{"compound": "As2Se2S", "space_group": "C2/m", "method": "rev-vdW-DF2", "chain–chain binding energy E_bind [meV/Å]": 394, "ΔE (isolated chain − lowest-energy solid) [meV/Å]": 445}